[r2SCAN+rVV10] CH4 on W(110) precovered with 0.5 ML O in threefold hollow sites, (2×1) cell, associative (non-dissociative) adsorption at 0.88 nm⁻²: shortest nonbonded distance from adsorbate H to surface W = 3.29 Å, largest change in C-H bond length on adsorption = 0.004 Å